{"formula": "CaO(100) on top of monoclinic ZrO2(110), lattice match 2", "xc": "r2SCAN+rVV10 with HSE06 band edges", "valence offset (film less substrate) [eV]": 0.352, "conduction offset (film less substrate) [eV]": 0.462}